DFT results

the gas-phase dissociative ionization e⁻ + GaCl2Br → GaClBr + Cl⁺ + 2 e⁻
functional: B2GP-PLYP-D3(BJ)//ωB97X-D3(BJ)
remark: not checked against measurements
thermochemical threshold E_th(0 K): 16.94 eV

dissociative attachment process e + POF2 → O⁻ + PF2 in the gas phase
functional: PBE0-D3(BJ)//ωB97X-D3(BJ)
remark: not checked against measurements
thermochemical threshold E_th(0 K): 3.69 eV

gas-phase DEA channel RuH2(CO)4 + e⁻ → RuH2(CO)3⁻ + CO
functional: PBE0-D3(BJ)//ωB97X-D3(BJ)
remark: not checked against measurements
thermochemical threshold E_th(0 K): -0.08 eV

gas-phase dissociative ionization e⁻ + TiCl(NMe2) → TiCl + NMe2⁺ + 2 e⁻
functional: ωB97M-V//ωB97X-D3(BJ)
remark: not checked against measurements; unsure, as CCSD(T) disagrees; a ground state's spin is unsure; the ion is taken intact, though it has a lower isomer
thermochemical threshold E_th(0 K): 12.31 eV

dissociative attachment process e + SnH3 → H⁻ + SnH2 in the gas phase
functional: r²SCAN-D4//ωB97X-D3(BJ)
remark: not checked against measurements
thermochemical threshold E_th(0 K): 1.48 eV

gas-phase dissociative electron attachment e⁻ + Me2CO → CH3CO + CH3⁻, parent molecule: acetone
functional: ωB97M-V//ωB97X-D3(BJ)
remark: not checked against measurements
thermochemical threshold E_th(0 K): 3.54 eV

the gas-phase ion-pair formation e⁻ + 1-C4F8 → C2F5⁺ + C2F3⁻ + e⁻, parent molecule: octafluoro-1-butene
functional: ωB97M-V//ωB97X-D3(BJ)
remark: not checked against measurements
thermochemical threshold E_th(0 K): 11.35 eV

Cl-atom loss on electron ionization of gaseous CrCl2 (products: CrCl⁺ + Cl + 2 e⁻)
functional: r²SCAN-D4//ωB97X-D3(BJ)
remark: not checked against measurements
thermochemical threshold E_th(0 K): 12.29 eV

the gas-phase dissociative ionization e⁻ + ZnCl2(AsH3) → ZnCl2 + AsH3⁺ + 2 e⁻
functional: ωB97M-V//ωB97X-D3(BJ)
remark: not checked against measurements
thermochemical threshold E_th(0 K): 9.99 eV

ionizing electron–RhF(OH) collision in the gas phase that yields the RhF cation, a neutral OH fragment and 2 free electrons
functional: r²SCAN-D4//ωB97X-D3(BJ)
remark: not checked against measurements
thermochemical threshold E_th(0 K): 12.57 eV

dissociative electron ionisation of an isolated C2H5Cl molecule giving neutral CH2ClCH2, H⁺ and 2 outgoing electrons, parent molecule: chloroethane
functional: PBE0-D3(BJ)//ωB97X-D3(BJ)
thermochemical threshold E_th(0 K): 17.78 eV

gas-phase dissociative ionization e⁻ + SiH2F(NsBu2) → SiH2(NsBu2) + F⁺ + 2 e⁻
functional: PBE0-D3(BJ)//ωB97X-D3(BJ)
remark: not checked against measurements
thermochemical threshold E_th(0 K): 23.83 eV